[HSE06@PBE] trigonal Pb2SiGeN4 in P3m1: theoretical minimum direct energy gap = 2.191 eV
[DFT-PBE] hexagonal lithium copper antimonide LiCuSb in P63mc (remark: doubtful): N(E) within ~0.2 eV of E_F = 0.340 states/eV per atom
[WC] monoclinic HfO2 in P21/c, P = 6 GPa: theoretical E_gap = 4.2 eV [measured: HfO2 (monoclinic, P21/c) at ambient pressure: band gap = 5.8 eV]
[GFN1-xTB (tight binding)] MoWNb2S6Se2, ultrathin sheet, biaxially strained in plane by +0.75%: total energy per atom referenced to zero strain = 1.390 meV/atom, average in-plane stress (tensile positive) = 0.658 N/m
[PET-OMat-S (machine-learned potential)] monoclinic Ge3Si5 in Cm, +3% biaxial strain parallel to (100), zero out-of-plane strain: total energy per atom referenced to zero strain = 21.02 meV/atom, mean in-plane normal stress in the tension-positive convention = 4.669 GPa
[rev-vdW-DF2] orthorhombic WO2Br2 in Pmma: lattice parameter a = 7.544 Å, unit-cell edge length b = 8.547 Å, cell parameter along the c axis = 3.878 Å, density = 4.989 g cm⁻³, average distance from each atom to its closest neighbor = 2.086 Å, shortest O nearest-neighbour distance = 1.786 Å
[DFT-PBE] tetragonal Tl12NFBr8 in P4/m, shear strain of +1.5% between the [001] and [100] directions: m_e* = 0.37 m_0
[HSE06@PBE] tetragonal strontium lanthanum gallium oxide SrLaGaO4 in I4mm, biaxially strained by +1.5% in the (110) plane: theoretical minimum direct energy gap = 5.370 eV
[DFT-PBEsol] orthorhombic SnSi3Ge4 in Amm2, biaxially strained by -1% in the (010) plane: total energy per atom referenced to zero strain = 2.099 meV/atom, mean in-plane normal stress in the tension-positive convention = -1.458 GPa
[SevenNet-0 (machine-learned potential)] WCrSiN in Pmm2 (remark: doubtful: it relaxed to a cell whose proportions differ from the given one's by over 8%): softest optical mode frequency at q = 0 (negative if unstable) = 84.97 cm-1
[PBE0@PBE] trigonal lead cadmium bromide Pb2CdBr6 in P3m1: theoretical E_gap = 3.8 eV
[MACE-MPA-0 (machine-learned potential)] monoclinic indium gallium aluminum oxide InGaAl2O6 in Cm, shear strain of +0.75% between the [001] and [010] directions: total energy per atom referenced to zero strain = 0.042 meV/atom, σ_shear = 0.161 GPa